First-principles data

Compound & Symmetry & System & Method & Result \\
\hline
Zn16SnP12 & C2/c & temperature: 300 & Boltzmann equation in PET-MAD, on a structure that the potential relaxed and DFT didn't & phonon mean free path at 50% cumulative lattice thermal conductivity at 300 K (BTE, machine-learning potential) 2.7 nm; a-axis lattice thermal conductivity at 300 K (BTE, machine-learned potential) 0.90 W/m-K; lattice thermal conductivity κ$_{b}$ at 300 K from BTE calculations with an ML potential 0.94 W/m-K; lattice contribution to the c-axis thermal conductivity at 300 K from Boltzmann transport theory with a machine learning potential (MLP) 0.60 W/m-K \\
rhombohedral CuMoO$_{2}$ & R$\bar{3}$m & temperature: 300 & Boltzmann equation in PET-OMat, on a structure that the potential relaxed and DFT didn't & phonon mean free path at 50% cumulative lattice thermal conductivity at 300 K (BTE, machine-learning potential) 77.6 nm; a-axis lattice thermal conductivity at 300 K (BTE, machine-learned potential) 20.74 W/m-K; lattice thermal conductivity κ$_{b}$ at 300 K from BTE calculations with an ML potential 20.74 W/m-K; lattice contribution to the c-axis thermal conductivity at 300 K from Boltzmann transport theory with a machine learning potential (MLP) 24.57 W/m-K \\
orthorhombic Sn$_{3}$TeSe$_{2}$ & Pnma & temperature: 300 & Boltzmann equation in PET-MAD, on a structure that the potential relaxed and DFT didn't & phonon mean free path at 50% cumulative lattice thermal conductivity at 300 K (BTE, machine-learning potential) 12.4 nm \\
tetragonal Cs$_{2}$AgAl$_{5}$Sb$_{6}$ & P$\bar{4}$m2 & temperature: 300 & Boltzmann equation in PET-MAD, on a structure that the potential relaxed and DFT didn't & phonon mean free path at 50% cumulative lattice thermal conductivity at 300 K (BTE, machine-learning potential) 18.4 nm; a-axis lattice thermal conductivity at 300 K (BTE, machine-learned potential) 1.27 W/m-K; lattice thermal conductivity κ$_{b}$ at 300 K from BTE calculations with an ML potential 1.27 W/m-K; lattice contribution to the c-axis thermal conductivity at 300 K from Boltzmann transport theory with a machine learning potential (MLP) 1.38 W/m-K \\